Computed values

When SnScO₂ (space group R3̄m) is calculated with r2SCAN meta-GGA, the lattice constant a is 3.205 Å and the lattice constant c is 20.06 Å.
When Ga₃Al₃In₂P₆Sb₂ (space group Cm) is calculated with PET-OMAD-S (machine-learned potential), the shear modulus (Hill average) is 31.25 GPa, the Young's modulus (Hill average) is 81.12 GPa, the highest zone-centre vibration of the computed cell is 425.6 cm⁻¹, the energy of mixing from InGa3P3Sb and InAl3P3Sb in the P3m1 structure is 2.351 meV/atom, the Poisson's ratio (Hill average) is 0.298 and the Vickers hardness (empirical estimate) is 4.718 GPa.
We ran GGA-PBEsol on the point defect Oᵢ⁰ in Hf₈CN₅ (space group Cm) (28-atom cell, from the pure elements) and found that its formation energy is -5.03 eV.
We ran GGA-PBEsol on the point defect Ni_Pt in Ga₂AuPtLa (space group Cmme) (1 in 6) and found that its lattice constant a is 6.188 Å, its lattice constant b is 6.149 Å, its lattice constant c is 10.26 Å, its mean distance from the doped site to its 5 nearest neighbours is 2.387 Å and its change in volume per atom is -1.138 %.
When Re substituting for Ir in Ir (space group I4/mmm) (1 in 36) is calculated with GGA-PBEsol, the density of states within about 0.4 eV of the Fermi level is 0.912 states/eV per atom.
When the Zn₃S₂Se(110) surface (space group Cmc2₁) (11.3 Å film) is calculated with r2SCAN meta-GGA, the ionization energy is 6.25 eV.
When PtMg₂Sr (space group Cmcm) is calculated with GGA-PBEsol, the formation energy is -0.58 eV/atom.
When HgZnSSe (space group Cc) is calculated with GGA-PBEsol, the bulk modulus is 63 GPa.
When the TlAg₂NaSe₂(112̄0) surface (space group P3̄m1) (11.1 Å film) is calculated with SCAN, the ionization energy is 4.72 eV.
We ran GGA-PBEsol on Co₇Ge₂Si₂ (space group P3m1) and found that its density of states within about 0.4 eV of the Fermi level is 1.131 states/eV per atom, its spin polarisation near the Fermi level is -21.15 % and its largest spin moment on one atom is 0.963 μB.
When Si-site vanadium in zinc-blende Si₀.₅Ge₀.₅ (1 in 27) is calculated with HSE03 (remark: doubtful), the net spin moment of the cell is 3 μB and the largest spin moment on one atom is 2.172 μB.
When the (001) surface of CaNi4Si6 (space group I-42m) (12.6 Å film) is calculated with r2SCAN+rVV10, the density of states within about 0.2 eV of the Fermi level is 0.322 states/eV per atom.